Calculated properties

- Ru₂NdGe₂(100) surface in I4/mmm, tetragonal, film 6.3 angstroms in thickness: DFT (PBEsol) work function 4.26 eV
- Al₂GaCa, (001) film, thickness t ≈ 11 Å (ordered-cell indices), Sn substitution at the outermost Al sites: DFT (LDA) (remark: doubtful) density of states within about 0.2 eV of the Fermi level 0.384 states/eV per atom
- ZnMgSr₂(110) surface in P4/mmm, tetragonal, film 13.7 angstroms in thickness: rev-vdW-DF2 (remark: doubtful: it includes the strain energy of another functional's geometry) surface energy 0.59 J/m²
- Cd₃Mg₂S₂Se₃(010) surface in Cm, monoclinic, film 8.4 angstroms in thickness: MS-B86bl (remark: doubtful: it includes the strain energy of another functional's geometry) surface energy 0.32 J/m²
- Rh₉La₃B₂Ge in P3̄m1, trigonal, neutral missing Rh atom (V_Rh) (10-fold site), supercell size: 30 atoms: DFT (r2SCAN) density of states within about 0.4 eV of the Fermi level 0.497 states/eV per atom
- PbGeTeO₆(112̄0) surface in P312, trigonal, film 10.2 angstroms in thickness: DFT (r2SCAN) surface energy 1.00 J/m²
- RhInBr₆ in C2, monoclinic: MACE-MPA-0+D3(BJ) (machine-learned potential) (remark: without LO-TO splitting) highest zone-center phonon 241 cm⁻¹
- NbLaCa₂O₆ in C2/m, monoclinic: SCAN+rVV10 computed band gap 3.50 eV
- Ag₂Ti₃ in I4/mmm, tetragonal, neutral missing Ti atom (V_Ti) (next to 8 Ti), supercell size: 25 atoms: r²SCAN+D3(BJ) density of states within about 0.4 eV of the Fermi level 0.884 states/eV per atom
- NbO in Pm-3m, (110) surface, 6.9 Å film: DFT (PBEsol) work function 3.09 eV
- Mo₂SeTe₃ in P2/m, monoclinic, sheet, number of layers: 2: rVV10 ionization energy 5.19 eV
- TaCl₃Br in Immm, orthorhombic, S on the Br site (S_Br), site fraction 1/8: HSE06+D3(BJ) computed widest gap near the Fermi level 1.578 eV, computed gap between filled and empty levels 1.578 eV, net spin moment of the cell 1 μB, largest spin moment on one atom 0.355 μB
- V2WMoTe8 in Pmm2, Se substituting for Te (next to 2 Mo and 1 V), 1 in 16: rVV10 (remark: doubtful: the average over energy may be far from the value at the Fermi level itself, and can even change the other way) spin polarisation near the Fermi level -16.76 %
- Au₆PdMg in Fmmm, orthorhombic: DFT (r2SCAN) volume 17.1 Å³ per atom
- Pd₁₃Si₂(100) surface in P1̄, triclinic, film 9.7 angstroms in thickness: DFT (r2SCAN) surface energy 1.72 J/m²
- TiGeO4, (100) film, about 9 Å thick (on the ordered crystal's own axes), with Hf for the outermost Ti: hybrid DFT (HSE06) computed smallest direct gap 4.359 eV
- Ga₂Pd₆Sc(010) surface in C2/m, monoclinic, film 9.0 angstroms in thickness: hybrid DFT (HSE06) density of states within about 0.2 eV of the Fermi level 0.391 states/eV per atom
- Al₃Cu₂Co₂ in Cm, monoclinic, neutral antisite Al on the Co sublattice (Al_Co) (13-fold site), supercell size: 35 atoms: hybrid DFT (HSE06) density of states within about 0.4 eV of the Fermi level 0.194 states/eV per atom, spin polarisation near the Fermi level -16.52 %, net spin moment of the cell 13.63 μB, largest spin moment on one atom 1.771 μB
- AlFe₂Mn in I4/mmm, tetragonal, Ru on the Fe site (Ru_Fe), site fraction 1/16: MS1 (remark: doubtful) net spin moment of the cell 0.000 μB
- AlSr₂O₄ in I4/mmm, tetragonal: rev-vdW-DF2 density of states within about 0.2 eV of the Fermi level 1.053 states/eV per atom
- 1T-NbS₂: LDA+SOC density of states within about 0.4 eV of the Fermi level 0.539 states/eV per atom
- Ag₄Pd₃NiMg in Imm2, orthorhombic: DFT (r2SCAN) mean distance from Ni to its 12 nearest neighbours 2.780 Å
- CaSrS₂O₈ in P3̄m1, trigonal: hybrid DFT (HSE06) computed widest gap near the Fermi level 7.138 eV, computed gap between filled and empty levels 7.138 eV
- Ag5Al3 in C2/m, (100) surface, 4.6 Å film: DFT (r2SCAN) mean distance to the nearest neighbour 2.673 Å, distance between the film's outermost nuclei 4.162 Å, shortest distance between two atoms 2.656 Å
- CrB-type MnB: DFT (r2SCAN) density of states within about 0.4 eV of the Fermi level 0.351 states/eV per atom, spin polarisation near the Fermi level 7.90 %, largest spin moment on one atom 2.233 μB
- Al₆Ag₆Y₂La in Fmmm, orthorhombic: r²SCAN+D3(BJ)-ATM density of states within about 0.4 eV of the Fermi level 0.475 states/eV per atom
- Pb₂CaBr₆ in C2/m, monoclinic, sheet, 1-layer slab: rVV10 computed band gap 3.02 eV
- Cu₄Co₃Sc₂ in Fmmm, orthorhombic: BEEF-vdW (remark: doubtful: it includes the strain energy of another functional's geometry) formation energy -0.22 eV per atom
- FeSc₂Mg(110) surface in P4/mmm, tetragonal, film 11.0 angstroms in thickness: DFT (LDA) density of states within about 0.2 eV of the Fermi level 1.091 states/eV per atom
- Bi₂SrS₆ in P3̄1m, trigonal: DFT (r2SCAN) volume 28.2 Å³ per atom
- ScTeSe₄ in C2/m, monoclinic, sheet, 1-layer slab: HSE06+D3(BJ) (remark: doubtful: it includes the strain energy of another functional's geometry) formation energy -0.55 eV per atom
- MnSb4Se7 in C2/m: PBEsol+DMFT (remark: not the ground state) largest lasting moment of a d shell in the paramagnet 4.795 μB, largest instantaneous moment of a d shell 4.816 μB